AM05 run on Cr2S3 (R-3) (remark: doubtful: it includes the strain energy of another functional's geometry) finished: formation energy = -0.62 eV/atom; vs experimental value: Cr2S3 (phase not stated): formation enthalpy = -110 kcal/mol, or -0.954 eV/atom (298 K)
PBE+D3(BJ) run on CuSbF2Cl2 (Pmn2_1) finished: formation energy = -1.24 eV/atom